lone W atom adsorbed on Ru(0001) with both in-plane lattice constants expanded by 1.5% by r²SCAN+rVV10 -> minimum adatom–Ru distance at the TS of the lowest-barrier hop 2.26 angstrom, saddle-point height over the outermost atom of the clean surface, lowest-energy hopping path 1.64 angstrom, net atomic charge from Bader analysis at the saddle of the easiest hop 0.47 e, absolute Hirshfeld spin moment of the adatom at the saddle point of the easiest hop 0.00 Bohr magnetons